Simulation summary

Pd2Mo(100) (space group #63), 16.4 Å slab | DFT (PBEsol) | surface energy: 2.55 J m-2
Pt5W(10-10) (space group #155), 6.9 Å slab | PET-MAD-S 1.6 (machine-learned potential) | surface energy: 2.30 J m-2
PtNi3Si4 (space group P21/m), (010) surface, 8.5 Å film | DFT-LDA (remark: doubtful: it includes the strain energy of another functional's geometry) | surface energy: 2.17 J m-2
NbFeGe2(100) (space group #129), 5.4 Å slab | r2SCAN meta-GGA (remark: doubtful) | surface energy: 1.97 J m-2
PbAu2Y2(100) (space group #136), 4.0 Å slab | HSE06 hybrid DFT (remark: doubtful: it includes the strain energy of another functional's geometry) | surface energy: 1.07 J m-2
Pd6AuIn5 (space group Immm), (001) surface, 20.5 Å film | vdW-DF2 (remark: doubtful: it includes the strain energy of another functional's geometry) | surface energy: 0.32 J m-2
MgIrZn (space group I4mm), (110) surface, 4.4 Å film | HSE06 hybrid DFT (remark: doubtful: it includes the strain energy of another functional's geometry) | surface energy: 1.47 J m-2
AlMo2(10-11) (space group #164), 11.0 Å slab | DFT-LDA (remark: doubtful: it includes the strain energy of another functional's geometry) | surface energy: 2.74 J m-2
TiTa2Mo (space group Immm), (010) surface, 9.2 Å film | MS-B86bl (remark: doubtful: it includes the strain energy of another functional's geometry) | surface energy: 2.36 J m-2
PdTa5(010) (space group #65), 13.5 Å slab | EAM (force field) | surface energy: 2.20 J m-2
V5Mo2 (space group C2/m), (100) surface, 13.4 Å film | DFT (PBEsol) | surface energy: 3.19 J m-2
InCaF6(001) (space group #225), 4.3 Å slab | r2SCAN+D3(BJ) | surface energy: 0.37 J m-2